{"formula": "AlN", "case": "(Ca_Al–Si_Al) defect complex, charge state 0, C1 symmetry", "xc": "HSE06 at r2SCAN's lattice", "mean Si–N distance (defect Si to 2 N neighbours) [Å]": 1.741}
{"formula": "monoclinic HfO2", "sg": "P21/c", "case": "N on O's site next to Sn on Hf's site, in its lowest form at each charge", "xc": "HSE", "remark": "not checked against measurements", "lowest principal value of the force dipole tensor at defect charge q = +1, Fermi level at the top of the valence band (positive when it dilates the crystal) [eV]": -2.8, "intermediate principal value of the elastic dipole tensor (positive = expansive) for charge state +1, Fermi level at the VBM [eV]": 0.6, "largest principal elastic dipole component, q = +1, Fermi level referenced to and set at the VBM (positive sign for lattice dilation) [eV]": 13.5}
{"formula": "Q³ α-cristobalite SiO2(101) surface (4.9 SiOH nm⁻²)", "case": "band of the bend of OH bonded to Si (mixed with the Si-O stretch of OH bonded to Si; motion of the slab's own bonds; the lower in wavenumber of 2 such; 4 modes per cell) at the reacting site after the step O-MoOCl3* + H2O → O-MoOCl2(OH)* + HCl (earlier: MoOCl4 binds at O-H and loses Cl as HCl), 1.6 nm² surface cell", "xc": "GGA-PBEsol", "remark": "not checked against measurements; the product may have lower forms; rough, from few k-points", "absolute IR intensity A per cell (E ∥ surface, both directions summed) [km/mol]": 270}
{"formula": "cubic In2O3", "case": "C_O, total magnetic moment 1 μB for q = +5 and 0 μB for q = +4, metastable configuration at q = +4", "xc": "HISS", "remark": "it has rearranged away from the named sites; one charge is never the lowest (negative U); the same atoms are lower as another defect; an unsure charge correction; from an extrapolated curve; such values missed their lab check", "E(q = +4, Req of q = +5) − E(q = +4, Req of q = +4) [eV]": 0.64, "S (q = +4, from the q = +5 geometry)": 28}
{"formula": "clean Si(001)-2×1 terminated by a monolayer of P", "case": "neutral N atom on Si's site, 2.36 nm² supercell", "xc": "r2SCAN+rVV10", "remark": "this method missed its lab check; includes a rearrangement of the surface; the dopant has lost some of that site's bonds", "E_seg(9→2), negative = favourable [eV]": -0.02, "E(layer 3, between dimer rows) − E(layer 9) [eV]": 0.34}
{"formula": "a regular Si-O bond near the interface of SiO2 on Si0.5Ge0.5(001) strained to Si", "case": "0.8 Å into the amorphous SiO2 from interface 1, total charge 0, reaction: Si-O + HF → Si-F + H-O", "xc": "HISS + transition-state theory with a kT/h prefactor", "remark": "one path at one site in one model; an end point may not be fully relaxed; not checked against measurements", "base-10 logarithm of the zero-point-corrected forward rate in s⁻¹ at 125 °C": -8.6, "base-10 logarithm of the zero-point-corrected forward rate in s⁻¹ at 400 °C": 0.4, "log10(k_rev/s⁻¹) with zero-point energy correction at 125 °C": 8.8, "log10(k_rev/s⁻¹) with zero-point energy correction at 400 °C": 10.7}
{"formula": "the transition state of the gas-phase protolysis Ta(CH3)2Cl2F + HF → Ta(CH3)Cl2F2 + CH4", "case": "singlet path", "xc": "ωB97X-D3(BJ)", "length of the forming H–C bond [Å]": 1.47, "Mayer bond index for the forming H-C bond": 0.31}
{"formula": "cubic Y2O3", "case": "V_Y, Y site, CN = 6 (O), d_avg = 2.28 Å, M = 1 μB (q = -2), 0 μB (q = -3)", "xc": "HISS", "remark": "one charge is never the lowest (negative U); such values missed their lab check", "Eem^vert (e⁻ capture, initial q = -2) [eV]": 2.73, "vertical photoionisation energy for electron release from charge state -3 [eV]": 5.61}
{"formula": "2Si+1Ga-backed N dangling-bond trap near Si3N4 on polar-face GaN", "case": "amorphous Si3N4 on GaN(0001) (Ga face), interface no. 1, 1.3 Å from the interface into the Si3N4", "xc": "HSE", "remark": "one site in one model; the carrier is trapped on other atoms nearby; this method missed its lab check", "defect transition level (0/-1) above EV of GaN [eV]": 1.05, "(0/-1) charge transition level below the CBM of GaN [eV]": 2.16, "defect level (0/-1) above EV of a-Si3N4 [eV]": 0.56, "CTL (0/-1) depth below the a-Si3N4 CBM [eV]": 3.88}
{"formula": "CHCHCHCHCCH2C* + O* → CHCCHCHCCH2C* + OH* on Ir(100)", "xc": "r2SCAN+rVV10//rev-vdW-DF2", "remark": "not checked against measurements", "reaction energy at infinite separation of the adsorbed species [eV]": -0.72}
{"formula": "(Sc, H)-codoped Pbcn HfO2 with 3.12% of the cations replaced by Sc and 1.56% of the anions by H", "case": "unstressed, disorder represented by a single Hf31ScO63H quasirandom cell", "xc": "r2SCAN+rVV10", "remark": "not checked against measurements", "pseudocubic lattice parameter, shortest axis [Å]": 4.904, "intermediate pseudocubic lattice parameter [Å]": 5.202, "largest pseudocubic lattice parameter [Å]": 5.706}
{"formula": "m-ZrO2", "case": "Au_Zr, net magnetization 1 μB (q = -4), 0 μB (q = -5)", "xc": "HISS", "remark": "it has rearranged away from the named sites; one charge is never the lowest (negative U); an unsure charge correction", "mass-weighted displacement ΔQ between charge states -4 and -5 [amu^½ Å]": 5.10, "maximum displacement of any atom between the q = -4 and q = -5 geometries [Å]": 0.38}
{"formula": "Ru(0001) with one hcp-bound O atom per four top-layer Ru atoms (2×2 periodicity)", "case": "O atom (in C12H9Co2O6; bonded to C; O-C 1.14 Å; one of 2 alike) of reacted dicobalt hexacarbonyl tert-butylacetylene (split into C12H9Co2O6 (on O and Ru) and H (on Ru)), at a coverage of 0.57/nm²", "xc": "r2SCAN ΔSCF on r2SCAN+rVV10 geometries", "remark": "not checked against measurements; other products may be lower", "ΔEB(O 1s) + Φ(adsorbate-free surface), relative to gaseous Co2(CO)6(HC≡CtBu), O bonded to C [eV]": -1.77, "initial-state part of the O 1s shift (relative to O bonded to C in gaseous CCTBA, after adding the adsorbate-free surface's work function) [eV]": 0.25, "final-state (screening) part of the O 1s shift (relative to O bonded to C in gaseous CCTBA, after adding the adsorbate-free surface's work function) [eV]": -2.02}
{"formula": "ZrC", "sg": "Fm-3m", "case": "in tension along [110], other stresses relaxed", "xc": "r²SCAN", "bond distance r_Zr–C (bond with the largest elongation, ε_tensile = 12.5%) [Å]": 2.487}
{"formula": "unsupported 6-cation-layer (100) slab cleaved from ferroelectric o-Hf0.5Zr0.5O2 (Pca21)", "case": "polar axis c, Hf and Zr in alternate planes, 1×2 cell, bare, doped with 1 N for O and 1 F for O per 51 Å² cell, dopants in the middle layers", "xc": "PBEsol on r2SCAN+rVV10 geometries", "remark": "not checked against measurements; the doped film is only metastable", "solution energy of N taking up HF and NH3 and giving off H2O [eV per N]": 1.816}
{"formula": "amorphous In-Ga-Zn oxide (In:Ga:Zn = 4:1:1)", "case": "O atom (bonded to 2 In and 2 Zn; 3.13 Å from the defect) at interstitial H (charge -1; as a hydroxyl; nearest metals In at 2.6 Å, In at 2.7 Å, In at 2.8 Å, Zn at 3.2 Å and In at 3.2 Å)", "xc": "r²SCAN", "remark": "not checked against measurements; a learned potential made the glass; it may ionize in a larger cell; metals trap two of the electrons, and in HSE06 such forms are almost never as stable as charge +1; without the cell's charged background, about 0.2 eV higher per unit of positive charge; with the core hole its sign may differ", "O 1s binding energy shift without final-state effects, relative to the O average in the defect-free film [eV]": 0.27, "O 1s binding energy shift in the initial-state approximation, relative to the same atom without the defect [eV]": 0.09}
{"formula": "Bi diffusion along the coincidence interface of Rh(111) with Ti-terminated TiN(111)", "case": "matched at 16:13 surface cells, rotated by 13.9°, TiN strained by -0.4% and -0.4%", "xc": "GGA-PBEsol", "remark": "the same calculation in r2SCAN missed its lab check; an idealized interface", "E_seg relative to the most stable bulk Rh site (negative = bound) [eV]": -0.43}
{"formula": "SiH2I2* → SiH2I* + I* on Br-precovered, Si-terminated Mo3Si(110) (7.4 Br/nm²)", "case": "supercell area of 1.35 nm²", "xc": "optB88-vdW//rev-vdW-DF2", "remark": "not checked against measurements; the layer rearranges into a higher form than its reference, and a lower one may exist", "reaction energy at infinite separation of the adsorbed species [eV]": 1.25}
{"formula": "AlSb", "sg": "F-43m", "case": "Ba on Al's site", "xc": "HSE", "remark": "spin-orbit coupling matters here, and is left out; not checked against measurements", "(0/-) thermodynamic transition level above the valence band edge [eV]": 0.68, "(0/-) thermodynamic transition level below the conduction band edge [eV]": 1.08}
{"formula": "GaN", "case": "(B_Ga–Li_Ga) defect complex, total magnetic moment 1 μB for q = +1 and 0 μB for q = 0, metastable configuration at q = +1", "xc": "HISS + one-dimensional multiphonon theory with HSE06 coupling", "remark": "the same atoms are lower as another defect; such values missed their lab check badly, and real capture can be far faster", "σp (direct multiphonon, 300 K, q = 0) [cm²]": 2.1e-15}
{"formula": "La atom inserted into amorphous Na2Si2O5", "case": "charge state +3, averaged over the lowest-energy site in each cell", "xc": "r²SCAN", "remark": "a learned potential made the glass", "q_Bader(La) [e]": 2.24, "total magnetic moment [μ_B]": 0.0}
{"formula": "hydroxylated β-Ga2O3(010) surface with 5.8 terminal and 5.8 bridging OH groups per nm²", "case": "O atom (in HO2; bonded to O, and to Ga of the surface; accepting an H bond from O) of the adsorbed product of the step OH* + H2O2 → OOH* + H2O, at a coverage of 0.73/nm²", "xc": "r2SCAN ΔSCF on r2SCAN+rVV10 geometries", "remark": "not checked against measurements; the product may have lower forms; less sure, as electrons probably drifted into a level that the hole pulls down", "shift in oxygen 1s binding energy from that of oxygen bonded to hydrogen and oxygen in H2O2 vapor [eV]": -3.52, "ΔEFS(O 1s) relative to O bonded to H and O in gas-phase H2O2 [eV]": -2.74}
{"formula": "hexagonal HfB2", "sg": "P6/mmm", "case": "vacancy-mediated migration of tantalum, substitutional on the Hf site, paired with V_Hf", "xc": "PBEsol on r2SCAN geometries", "remark": "not checked against measurements; may not be converged with the cell's size", "solute–vacancy binding energy (positive = attractive) [eV]": 0.36}
{"formula": "amorphous indium zinc oxide with an atomic In:Zn ratio of 1:3", "case": "O atom (bonded to 1 In and 3 Zn; 3.44 Å from the defect) at an O vacancy (charge 0; the missing O was bonded to 2 In and 1 Zn; nearest metals In at 2.0 Å, In at 2.1 Å, Zn at 2.6 Å, Zn at 2.8 Å and Zn at 3.4 Å)", "xc": "LAK on r2SCAN geometries", "remark": "such values missed their lab check; a learned potential made the glass; it may ionize in a larger cell", "C_Q (e²qQ/h) of ¹⁷O [MHz]": 2.21}